We ran DFT-PBEsol on Pt₂Pd₃Si₄ (P3m1) and found that its average DOS within approximately ±0.2 eV of the Fermi level is 0.404 states/eV per atom.